DFT results

## bare monoclinic HfO2(001), surface Hf atom (bonded to 5 O and H, and to C of the adsorbate; 0.8 Å below the adsorbate-free surface's top heavy atom) beside intact adsorbed GaEt3, coverage 0.95 per nm²
HSE06 ΔSCF on r2SCAN+rVV10 geometries results
remark: its lab check passed, but had no case like this; the surface is metastable, as it has a lower form; its calibration, in a metal, may not carry over; less sure for a transition metal in a compound
Hf 4f7/2 binding energy (referenced to the vacuum level of the adsorbate-free surface, calibrated to one measured line): 22.18 eV